{"formula": "Ruddlesden-Popper strontium orthotitanate", "case": "+1.5% biaxial strain in the (001) plane, other dimensions held", "xc": "DFT (PBEsol)", "theoretical smallest direct gap [eV]": 2.086}
{"formula": "rhombohedral Zr3Y5N8", "sg": "R-3m, no. 166", "xc": "PET-MAD-S 1.6 (machine-learned potential)", "remark": "without LO-TO splitting", "top zone-centre optical mode [cm-1]": 571}
{"formula": "cubic InAgAuCu", "sg": "F-43m, no. 216", "xc": "BLYP", "electronic density of states near the Fermi level (within about 0.2 eV) [states/eV per atom]": 0.302, "average vF [10⁵ m/s]": 11.97}
{"formula": "trigonal Sn2TaSSe5", "sg": "P3m1, no. 156", "xc": "rev-vdW-DF2", "E_f [eV atom⁻¹]": -0.48}
{"formula": "tetragonal TaTiO4", "sg": "I-4m2, no. 119", "case": "+1.6% biaxial strain in the (001) plane", "xc": "DFT (PBEsol)", "magnetic moment per atom [Bohr magnetons per atom]": 0.11}
{"formula": "UV2", "sg": "Fd-3m", "case": "+4.5% uniaxial strain along [001]", "xc": "HSE06 hybrid DFT", "electronic density of states near the Fermi level (within about 0.2 eV) [states/eV per atom]": 1.380, "energy difference ΔE with respect to the unstrained lattice [meV/atom]": 18.21, "longitudinal stress in uniaxial tension (+) or compression (−) [GPa]": 7.794}
{"formula": "rhombohedral VTiN2", "sg": "R-3m, no. 166", "xc": "DFT (PBEsol)", "electronic density of states near the Fermi level (within about 0.2 eV) [states/eV per atom]": 0.528, "average vF [10⁵ m/s]": 4.834}
{"formula": "monoclinic BiScNa2Se2S2", "sg": "P2/m, no. 10", "case": "+1.5% biaxial strain in the (001) plane", "xc": "LC-ωPBE", "strong optical absorption onset E_onset at 10 μm⁻¹ [eV]": 7.681, "reflectance (589 nm) [%]": 12.55, "index of refraction at 589 nm": 2.097, "Im(ñ) at 589 nm": 0.000, "index of refraction at 193 nm": 2.582, "Im(ñ) at 193 nm": 0.000}
{"formula": "orthorhombic PbH3F", "sg": "Pnma, no. 62", "xc": "HSE06+D3", "electron band mass [m_e]": 0.54}
{"formula": "K2HgSe2", "sg": "C2/m", "xc": "PET-OMat-S (machine-learned potential)", "mean atomic volume [Å³ per atom]": 39.6}
{"formula": "YAgSe2", "sg": "C2/m", "case": "-1.5% biaxial strain in the (100) plane", "xc": "r2SCAN meta-GGA", "unit cell dimension a [angstrom]": 15.62, "b lattice parameter [angstrom]": 4.127, "unit cell dimension c [angstrom]": 7.108, "ρ [g/cm³]": 5.722, "average distance from each atom to its closest neighbor [angstrom]": 2.693, "shortest Ag–neighbor distance in the first coordination shell [angstrom]": 2.619, "expt.": "unstrained YAgSe2 (orthorhombic, AgErSe2 type, P212121): density = 5.79 g/cm³ (X-ray density)"}
{"formula": "WV3S2Se6", "sg": "P3m1", "case": "on the lattice of WMo3S2Se6", "xc": "DFT-LDA", "magnetic moment per atom [Bohr magnetons per atom]": 0.12}
{"formula": "triclinic Ga3In3N3PAs2", "sg": "P1, no. 1", "case": "at 1.5 GPa", "xc": "r2SCAN meta-GGA", "unit cell dimension a [angstrom]": 6.222, "b lattice parameter [angstrom]": 6.385, "unit cell dimension c [angstrom]": 6.388, "ρ [g/cm³]": 5.864, "average distance from each atom to its closest neighbor [angstrom]": 2.160, "shortest N–neighbor distance in the first coordination shell [angstrom]": 1.944}
{"formula": "rhombohedral Pd4SrO8", "sg": "R-3m, no. 166", "xc": "MACE-MPA-0 (machine-learned potential)", "E_f [eV atom⁻¹]": -0.93}
{"formula": "Zr4NiPtGe2Si2", "sg": "Cm", "xc": "HSE06 hybrid DFT", "E_f [eV atom⁻¹]": -1.04}
{"formula": "tetragonal Al5CuRu4", "sg": "P4/mmm, no. 123", "case": "-1.5% uniaxial strain along [100]", "xc": "r2SCAN meta-GGA", "unit cell dimension c [angstrom]": 14.62, "ρ [g/cm³]": 7.607, "average distance from each atom to its closest neighbor [angstrom]": 2.552, "shortest Cu–neighbor distance in the first coordination shell [angstrom]": 2.603, "maximum first-shell bond length around copper [angstrom]": 3.032, "⟨ε⊥⟩ [%]": 0.479}
{"formula": "tetragonal SnAlMo4", "sg": "I422, no. 97", "xc": "DFT-LDA", "E_f [eV atom⁻¹]": 0.28}
{"formula": "orthorhombic TiZr2MoN2", "sg": "Amm2, no. 38", "xc": "r2SCAN meta-GGA", "E_f [eV atom⁻¹]": -1.18}
{"formula": "tetragonal ordered Ta4CoAl0.5Ga0.5", "sg": "P422, no. 89", "case": "-2% biaxial strain in the (001) plane", "xc": "r2SCAN meta-GGA", "electronic density of states near the Fermi level (within about 0.4 eV) [states/eV per atom]": 0.716, "energy difference ΔE with respect to the unstrained lattice [meV/atom]": 18.44, "avg. in-plane stress (+ = tension) [GPa]": -9.233}
{"formula": "tetragonal Rh2FeHf3", "sg": "P4/mmm, no. 123", "case": "-1.2% biaxial strain in the (001) plane", "xc": "DFT (PBEsol)", "remark": "doubtful", "energy difference ΔE with respect to the unstrained lattice [meV/atom]": 2.490}
{"formula": "Au3In2", "sg": "Fddd", "xc": "DFT (PBEsol)", "remark": "doubtful: it relaxed to a cell whose proportions differ from the given one's by over 8%", "E_f [eV atom⁻¹]": -0.10}
{"formula": "orthorhombic AuCs3Ge4", "sg": "Pmmn, no. 59", "xc": "HSE06@PBE", "theoretical smallest direct gap [eV]": 1.418}
{"formula": "Mg6GeO8", "sg": "Fm-3m", "xc": "r2SCAN+rVV10", "electron band mass [m_e]": 0.37}
{"formula": "MnB4", "sg": "Immm", "case": "+4.5% shear strain between [001] and [100]", "xc": "r2SCAN meta-GGA", "electronic density of states near the Fermi level (within about 0.2 eV) [states/eV per atom]": 0.099, "spin polarisation near the Fermi level [%]": -21.05, "max. atomic spin moment ms [μ_B]": 0.717, "energy difference ΔE with respect to the unstrained lattice [meV/atom]": 11.43, "shear stress [GPa]": 11.15}